First-principles data

Q: What does DFT-PBEsol give for ordered Cd0.25Hg0.75S0.5Te0.5(11-20) surface (R3m) (8.7 Å thick)?
A: The E_vac − E_CBM is 4.5 eV.

Q: What does DFT (r2SCAN) give for CuRb2Se4Ta(010) surface (Fddd) (17.3 Å thick)?
A: The E_vac − E_CBM is 3.0 eV.

Q: What does DFT-PBEsol give for Lu2O7Si2(010) surface (P21/c) (5.3 Å thick)?
A: The E_vac − E_CBM is 3.0 eV.

Task: estimate the DFT-PBEsol result for FO7Ta3(010) surface (Cmmm) (5.3 Å thick).
Answer: E_vac − E_CBM 3.5 eV

Q: What does DFT (r2SCAN) give for ordered Cs0.2Rb0.8F(010) surface (C2/m) (4.0 Å thick)?
A: The E_vac − E_CBM is 0.4 eV.

Q: What does hybrid DFT (HSE06) give for HKSn(100) surface (Ama2) (9.3 Å thick)?
A: The E_vac − E_CBM is 2.7 eV.

Q: What does vdW-DF give for antifluorite Li2S(110) surface (Fm-3m) (16.0 Å thick)?
A: The E_vac − E_CBM is 1.7 eV.

Task: estimate the HISS result for the (100) surface of Sr2CoWO6 (I4/m) (5.5 Å film) (remark: not the ground state; doubtful: this k-mesh is coarse for a metal).
Answer: E_vac − E_CBM 2.1 eV